Calculated properties

Formula  Space group  Functional  Remark  Result
SSn3Zr5  No. 193  r²SCAN  -  elastic constant (C11) 236 GPa; elastic constant (C12) 82.1 GPa; elastic constant (C13) 62.6 GPa; elastic constant (C33) 209 GPa; elastic constant (C44) 71.9 GPa
Al3IrRu2Sc3  No. 189  r²SCAN  -  elastic constant (C11) 175 GPa; elastic constant (C12) 110 GPa; elastic constant (C13) 128 GPa; elastic constant (C33) 153 GPa; elastic constant (C44) 48.4 GPa
Na2MnU2(C2O4)6·4H2O  P-1  r2SCAN+U  -  elastic constant (C44) 14.9 GPa; elastic constant (C55) 12.0 GPa; elastic constant (C66) 12.7 GPa; elastic constant (C14) 0.9 GPa; elastic constant (C15) -2.8 GPa; elastic constant (C16) -3.5 GPa
alpha-PbO2-type H2Mg  -  r²SCAN  -  elastic constant (C11) 85.8 GPa; elastic constant (C12) 33.7 GPa; elastic constant (C13) 34.5 GPa; elastic constant (C22) 92.4 GPa; elastic constant (C23) 18.6 GPa; elastic constant (C33) 107 GPa
BeBr4Tl2  No. 11  r2SCAN+rVV10  -  elastic constant (C46) -1.0 GPa
Ca3PdSn5  No. 189  r²SCAN  -  elastic constant (C11) 74.0 GPa; elastic constant (C12) 60.6 GPa; elastic constant (C13) 26.7 GPa; elastic constant (C33) 101 GPa; elastic constant (C44) 26.0 GPa
Sc7Y3  No. 12  r²SCAN  -  elastic constant (C46) 4.1 GPa
CCoPdSc2  No. 123  r²SCAN  -  elastic constant (C11) 258 GPa; elastic constant (C12) 61.1 GPa; elastic constant (C13) 61.3 GPa; elastic constant (C33) 360 GPa; elastic constant (C44) 42.5 GPa; elastic constant (C66) 51.1 GPa
Au2CaMgZn  No. 119  r²SCAN  -  elastic constant (C11) 73.9 GPa; elastic constant (C12) 62.8 GPa; elastic constant (C13) 62.7 GPa; elastic constant (C33) 123 GPa; elastic constant (C44) 23.1 GPa; elastic constant (C66) 28.4 GPa
Cu5MgSc4  No. 123  r²SCAN  -  elastic constant (C11) 128 GPa; elastic constant (C12) 69.7 GPa; elastic constant (C13) 68.8 GPa; elastic constant (C33) 133 GPa; elastic constant (C44) 52.4 GPa; elastic constant (C66) 59.2 GPa
B2Se4Sr  No. 14  r²SCAN  -  elastic constant (C11) 73.2 GPa; elastic constant (C12) 27.0 GPa; elastic constant (C13) 25.1 GPa; elastic constant (C22) 88.9 GPa; elastic constant (C23) 25.0 GPa; elastic constant (C33) 71.8 GPa
Au4P8Si  No. 88  r²SCAN  -  elastic constant (C11) 103 GPa; elastic constant (C12) 48.2 GPa; elastic constant (C13) 64.2 GPa; elastic constant (C33) 174 GPa; elastic constant (C44) 62.0 GPa; elastic constant (C66) 47.4 GPa
Bi2PtSc6  No. 189  r²SCAN  -  elastic constant (C11) 130 GPa; elastic constant (C12) 51.9 GPa; elastic constant (C13) 55.0 GPa; elastic constant (C33) 101 GPa; elastic constant (C44) 48.7 GPa
ordered Hf0.75Zr0.25  No. 25  r²SCAN  -  elastic constant (C44) 54.3 GPa; elastic constant (C55) 56.3 GPa; elastic constant (C66) 54.3 GPa
BaCaCuF7  No. 14  r²SCAN  -  elastic constant (C11) 77.0 GPa; elastic constant (C12) 50.7 GPa; elastic constant (C13) 38.8 GPa; elastic constant (C22) 91.6 GPa; elastic constant (C23) 42.9 GPa; elastic constant (C33) 107 GPa
Ir3Si7  Im-3m  r²SCAN  -  elastic constant (C11) 363 GPa; elastic constant (C12) 128 GPa; elastic constant (C44) 133 GPa
Al2Ga5Mg4  No. 10  r²SCAN  -  elastic constant (C44) 22.0 GPa; elastic constant (C55) 18.3 GPa; elastic constant (C66) 19.5 GPa; elastic constant (C15) 0.6 GPa; elastic constant (C25) 0.4 GPa; elastic constant (C35) -0.2 GPa
Mg2NiGa3  Cmcm  r²SCAN  -  elastic constant (C11) 111 GPa; elastic constant (C12) 64.5 GPa; elastic constant (C13) 63.9 GPa; elastic constant (C22) 176 GPa; elastic constant (C23) 43.1 GPa; elastic constant (C33) 156 GPa
K3P  P63/mmc  r2SCAN+rVV10  -  elastic constant (C11) 31.2 GPa; elastic constant (C12) 14.8 GPa; elastic constant (C13) 5.4 GPa; elastic constant (C33) 37.3 GPa; elastic constant (C44) 5.7 GPa
H7O8P3U  No. 19  r²SCAN  -  elastic constant (C11) 29.5 GPa; elastic constant (C12) 5.6 GPa; elastic constant (C13) 4.2 GPa; elastic constant (C22) 37.1 GPa; elastic constant (C23) 16.0 GPa; elastic constant (C33) 32.2 GPa
Ag3AsO4  No. 15  r²SCAN  -  elastic constant (C46) 5.8 GPa
BiOF  Pbcm  r²SCAN  -  elastic constant (C11) 103 GPa; elastic constant (C12) 36.0 GPa; elastic constant (C13) 42.7 GPa; elastic constant (C22) 109 GPa; elastic constant (C23) 16.9 GPa; elastic constant (C33) 145 GPa
Ag6TeS2  C2/m  r2SCAN+rVV10  elastically unstable  elastic constant (C11) 64.1 GPa; elastic constant (C12) 37.9 GPa; elastic constant (C13) 40.1 GPa; elastic constant (C22) 55.9 GPa; elastic constant (C23) 17.6 GPa; elastic constant (C33) 52.0 GPa
O8SrTi4  No. 12  r2SCAN+U  -  elastic constant (C11) 255 GPa; elastic constant (C12) 59.9 GPa; elastic constant (C13) 25.0 GPa; elastic constant (C22) 262 GPa; elastic constant (C23) 34.8 GPa; elastic constant (C33) 115 GPa
Sr4OBr6  P63mc  r2SCAN+rVV10  -  elastic constant (C11) 59.9 GPa; elastic constant (C12) 27.4 GPa; elastic constant (C13) 23.5 GPa; elastic constant (C33) 54.8 GPa; elastic constant (C44) 14.1 GPa
NZn2Zr4  No. 227  r²SCAN  -  elastic constant (C11) 226 GPa; elastic constant (C12) 90.2 GPa; elastic constant (C44) 48.8 GPa
AgIn4Ga  I4/mcm  r²SCAN  -  elastic constant (C11) 66.4 GPa; elastic constant (C12) 36.2 GPa; elastic constant (C13) 45.0 GPa; elastic constant (C33) 63.2 GPa; elastic constant (C44) 0.8 GPa; elastic constant (C66) 8.8 GPa
MgCdSe2  Cm  r2SCAN+rVV10  -  elastic constant (C46) 5.6 GPa
calcioaravaipaite (AlCa2F9Pb)  -  r2SCAN+rVV10  -  elastic constant (C44) 27.3 GPa; elastic constant (C55) 27.2 GPa; elastic constant (C66) 41.1 GPa; elastic constant (C14) -3.2 GPa; elastic constant (C15) -4.4 GPa; elastic constant (C16) 8.4 GPa
O7P2PtSr  No. 74  r²SCAN  -  elastic constant (C44) 47.8 GPa; elastic constant (C55) 28.7 GPa; elastic constant (C66) 21.6 GPa
Co7Ti2  No. 69  r²SCAN  -  elastic constant (C44) 78.8 GPa; elastic constant (C55) 45.1 GPa; elastic constant (C66) 83.6 GPa
Ta2VTe6  C2/m  r2SCAN+rVV10  -  elastic constant (C11) 35.8 GPa; elastic constant (C12) 20.3 GPa; elastic constant (C13) 22.0 GPa; elastic constant (C22) 91.3 GPa; elastic constant (C23) 15.4 GPa; elastic constant (C33) 72.3 GPa